Crystal & Symmetry & System & Functional & Electron affinity [eV] \\
\hline
Ba2AgSb & Fm-3m & (110) surface, 5.9 Å film & PBE+D3(BJ) & 1.95 \\
1T-HfS2 & P-3m1 & sheet, 4 layers & PBE+D3(BJ) & 5.24 \\
As2Se3 & No. 12 & sheet, 2L & PBE+D3(BJ) & 4.39 \\
CdCl2 & No. 166 & sheet, 4L & LDA & 4.79 \\